Calculated properties

trigonal La$_{2}$RhGe$_{6}$ (space group P-3m1) by DFT (r2SCAN) -> B$_{0}$ 85 GPa
orthorhombic CuCoSnS$_{4}$ (space group Imma) by DFT (r2SCAN) -> B$_{0}$ 96 GPa
monoclinic Y$_{5}$Fe (space group C2/m) by DFT (r2SCAN) -> B$_{0}$ 43 GPa
K4PbPu3O12 (space group Im-3m) by DFT (r2SCAN) -> B$_{0}$ 99 GPa
tetragonal Hg$_{3}$BeTe$_{4}$ (space group I-42m) by r2SCAN+rVV10 -> B$_{0}$ 47 GPa
YNi4Cu (space group P-6m2) by DFT (r2SCAN) -> B$_{0}$ 157 GPa
Ba3SrMg4F16 (space group Cm) by DFT (r2SCAN) -> B$_{0}$ 65 GPa
rhombohedral C$_{12}$H$_{12}$CrO$_{6}$ (space group R3) by r2SCAN+rVV10 -> B$_{0}$ 14 GPa
tetragonal Nb$_{3}$Ir$_{4}$Ga (space group P4/mmm) by DFT (r2SCAN) -> B$_{0}$ 271 GPa
cubic Sn$_{6}$SiO$_{8}$ (space group F-43m) by DFT (r2SCAN) -> B$_{0}$ 42 GPa
orthorhombic BaAl$_{2}$Te$_{2}$Se$_{2}$ (space group Cccm) by r2SCAN+rVV10 -> B$_{0}$ 28 GPa
monoclinic Sr$_{2}$Mn$_{2}$Si$_{2}$C (space group C2/m) by DFT (r2SCAN) -> B$_{0}$ 64 GPa
orthorhombic HfRh$_{6}$Al$_{5}$ (space group Cmmm) by DFT (r2SCAN) -> B$_{0}$ 208 GPa
monoclinic ZrNi$_{3}$Zn$_{9}$ (space group C2/m) by DFT (r2SCAN) -> B$_{0}$ 129 GPa
Mg6MnS8 (space group Fm-3m) by DFT (r2SCAN) -> B$_{0}$ 71 GPa
Mn2CuZn6 (space group P6/mmm) by DFT (r2SCAN) -> B$_{0}$ 101 GPa